Computed values

Task: estimate the ωB97M-V//r2SCAN+rVV10 result for the reaction O-H* + Hf(MeCp)2Me(OMe) → O-Hf(MeCp)2Me* + MeOH (Hf(MeCp)2Me(OMe) = methoxo(methyl)bis(methylcyclopentadienyl)hafnium) on amorphous HfO2 with 6.7 OH per nm² (1.19 nm² cell) (remark: not checked against measurements; one patch of a glass that a learned potential made).
Answer: reaction energy before product desorption, relative to the separated reactants -0.84 eV, net reaction energy with reactants and products at infinite separation -0.14 eV, ΔEr for non-interacting reactants going to non-interacting products, with the surface annealed -0.82 eV and E_des of the gaseous product 0.70 eV

Q: What does r2SCAN give for the Hᵢ–Oᵢ center in monoclinic IGZO (InGaZnO₄) [P2/m, monoclinic] (Ga and Zn ordered in rows, charge -1, C1 but nearly Cs symmetry, local vibrational mode: the 2nd highest of 4 found about its light atoms, a bend or wag of H across its bond to O) (remark: the defect has a further local mode, which wasn't calculated)?
A: The Δω_harm (¹⁶O → ¹⁸O at the defect O) is -5.9 cm^-1 and the Δω_harm (¹⁶O → ¹⁸O, one O at 2.36 Å from the defect O) is -1.5 cm^-1.

Q: What does B2GP-PLYP-D3(BJ)//ωB97X-D3(BJ) give for the gas-phase dissociative electron attachment e⁻ + Ru(Me-amd) → Ru + Me-amd⁻ (Me-amd: N,N'-dimethylacetamidinato) (remark: not checked against measurements; a ground state's spin is unsure; an atom's spin-orbit lowering may be too small)?
A: The 0 K thermochemical threshold energy is 1.19 eV.

Q: What does DD-PBE0 on HSE06 geometries give for Ge on Si's site next to interstitial H in alpha-quartz SiO2 [P3221] (charge 0, spin 1/2, about C1 symmetry) (remark: this charge is never the stable one)?
A: The sum of Ge atomic spin populations is 0.56 electrons, the sum of H atomic spin populations is 0.00 electrons, the sum of O atomic spin populations is 0.43 electrons and the sum of Si atomic spin populations is 0.01 electrons.

Q: What does HSE06 (partly with r2SCAN force constants) + T-matrix and Boltzmann transport give for Cl on C's site in C [Fd-3m] (charge -1, 2 unpaired electrons, no free-carrier scattering, 1e20 defects/cm³, 300 K, relaxation-time approximation) (remark: the same calculation in r2SCAN missed its lab check on dopants that give free carriers; leaves out scattering by the defect's spin or reorientation; from a small supercell, whose images affect the defect strongly)?
A: The upper cutoff frequency for 50% of the cumulative phonon thermal conductivity is 4.7 THz and the Λph at 50% cumulative κph is 2600 nm.

Task: estimate the r2SCAN result for In₂O₃ (cubic, Ia-3) with 4.17% F occupancy of the O sublattice (1.9×10²¹ cm⁻³) (without spin-orbit coupling, periodic arrangement of neutral dopant atoms, undoped bulk r2SCAN cell dimensions) (remark: not checked against measurements).
Answer: v_doped/v_undoped (band velocity at the Fermi surface, supercell folding corrected) 1, unfolded spectral weight at the Fermi wave vector kF 98 %, fraction of the band's weight on fluorine at the Fermi surface 1.0 % and site-projected band weight at the Fermi surface (replaced atom, before doping) 1.9 %

Q: What does rev-vdW-DF2//r2SCAN+rVV10 give for the removal of one surface atom as SiCl(g) on HCl-adsorbed Si(100) (θ = 3.4 HCl/nm², clean starting surface: p(2×2), buckled dimers) (periodic surface cell, 1.18 nm² in area) (remark: not checked against measurements; an upper bound)?
A: The removal energy of the most easily removed site found, with surface species providing any ligands is 5.83 eV.

Q: What does r2SCAN on r2SCAN+rVV10 geometries give for a C atom (bonded to H, 2 C and Mo, and to 2 Mo of the surface) of intact adsorbed Mo(C6H6)2 on bare Mo(110) surface (θ = 0.89 nm⁻²) (remark: partly dissociated, with a bond stretched by over 18%; at best metastable, as a reacted form is lower)?
A: The net Bader charge of the carbon atom in the ground state is -0.31 e, the Bader charge on core-ionised C, counting the hole's positive charge is -1.16 e and the adsorbate Bader electron gain in the core-hole state (overstates charge transfer) is 0.87.

Q: What does HSE06 on r2SCAN geometries give for H on an interstitial site at the deformation-type I2 stacking fault on (0001) in hexagonal zinc oxide (ZnO) [P6₃mc, hexagonal] (charge state +1) (remark: not checked against measurements)?
A: The minimum segregation energy over sites in the planar fault, for the side of the polar fault on which the defect has the lower energy, negative if bound to the fault is -0.005 eV and the dopant segregation energy at the most favorable site near the fault, taken from the side of the polar fault with the lower dopant energy, negative values meaning segregation is favored is -0.026 eV.

Q: What does r2SCAN+rVV10 give for wurtzite GaN with 8.33% B on the cation sublattice (ε = +1% (biaxial), (0001) film, Ga₄₄B₄N₄₈ SQS supercell, collective wurtzite-to-wurtzite inversion via the layered-hexagonal geometry) (remark: not checked against measurements)?
A: The switching barrier Eb is 449.5 meV per formula unit and the energy difference between the reversed and initial states at fixed dopant positions is -0.1 meV per formula unit.

Q: What does optB88-vdW//r2SCAN+rVV10 give for the reaction SiH2(NEt2)2 → SiH(NEt2)2* + H* (SiH2(NEt2)2 = bis(diethylamino)silane) at a full inhibitor layer of aniline (bound by aniline → C6H6N* + ½ H2; 1.9 per nm²), less one molecule per cell, on pristine Ru(0001) (1.57 nm² of surface per supercell) (remark: not checked against measurements)?
A: The reaction energy before product desorption, relative to the separated reactants is -3.41 eV.

Task: estimate the r2SCAN result for an O atom (bonded to 1 Ga and 2 Zn; 2.69 Å from the defect) at an O vacancy holding one H (charge -1; as H on metal; the missing O was bonded to 3 Ga; nearest metals Ga at 1.5 Å, Ga at 1.7 Å, Ga at 2.1 Å, Ga at 3.2 Å and Ga at 3.4 Å) in a-Ga-Zn-O (cation ratio Ga:Zn = 5:1) (remark: such values missed their lab check; a learned potential made the glass; metals trap two of the electrons, and in HSE06 such forms are almost never as stable as charge +1).
Answer: C_Q (e²qQ/h) of ¹⁷O 4.73 MHz and electric field gradient asymmetry parameter 0.67